First-principles data

[Fe(NH2OH)(H2O)5]³⁺(aq), octahedral, sextet, ligand bound by 1 O on N, protonated at amine N; ligand, in any protonation state: hydroxylamine | B3LYP-D4/C-PCM with 12 explicit outer waters | mean bond length from Fe to the ligand's O on N 1.968 Å | average Fe–OH₂ bond length 2.050 Å | number of solute–H···OH₂ hydrogen bonds to the outer waters 11 | number of H-bonds accepted by the solute from the outer waters 1